Calculated properties

1. tetragonal Al2SbAs (space group P-4m2), 1 + 1 superlattice: r2SCAN hole mass (harmonic mean over directions) 0.223 m_e, shear modulus (Hill average) 37.82 GPa, Young's modulus (Hill average) 94.91 GPa
2. Bi2SeTe2, isolated sheet, two layers, turned 180°, Te over Se: PBE+D3(BJ) (remark: doubtful) ionization potential 5.7 eV
3. hexagonal Li2TaNbN2Cl2 (space group P-6m2), 1 + 1 superlattice: PET-MAD-S 1.6 (machine-learned potential) shear modulus (Hill average) 39.75 GPa, Young's modulus (Hill average) 102.3 GPa, elastic constant C11 237.3 GPa, elastic constant C12 110.7 GPa, elastic constant C13 12.71 GPa, elastic constant C33 94.17 GPa
4. tetragonal CuNiMnIn (space group P4/nmm), 1 + 1 superlattice: LDA density of states within about 0.4 eV of the Fermi level 0.570 states/eV per atom, spin polarisation near the Fermi level -28.14 %, largest spin moment on one atom 3.371 μB
5. orthorhombic Hf2SiGeO8 (space group Cmmm), 1 + 1 superlattice: PBEsol mean distance from Ge to its 6 nearest neighbours 1.939 Å
6. monoclinic InGaAl2P4 (space group Pm), 2 + 2 superlattice: PET-MAD-S 1.6+D3(BJ) (machine-learned potential) volume 21 Å³ per atom
7. monoclinic InGa2AlAs2P2 (space group Pm), 1 + 1 superlattice: r2SCAN hole mass (harmonic mean over directions) 0.209 m_e
8. orthorhombic Sc2AlN3 (space group Immm): PBE volume 11 Å³ per atom